Formula, Space group, System, Functional, Result
SiSn, Pnnm, "(100) surface, 12.0 Å film, hydrogen-capped", HSE06, electron affinity χ 3.43 eV
CrNiP, P-62m, "As substituting for P (9-fold site), 1 in 9", r²SCAN, substitution energy E_sub 0.95 eV
La6IrSn2, P-62m, "(10-10) surface, 14.7 Å film", HISS, work function Φ 2.47 eV
monoclinic gadolinia, #12, "scandium-on-gadolinium substitution (ScGd) (site 1 of 3), 16.7% Sc-doped", LDA+U, net spin magnetisation per cell 35 Bohr magnetons; maximum local spin moment 6.861 Bohr magnetons